Simulation summary

orthorhombic Pd<sub>2</sub>ZrPb<sub>3</sub> intermetallic (Fmm2) by optB88-vdW (remark: doubtful: it includes the strain energy of another functional's geometry) -> ΔE<sub>f</sub> -0.18 eV/atom
Cu7In (Fm-3m) by PET-OMAD-S (machine-learned potential) -> ΔE<sub>f</sub> 0.05 eV/atom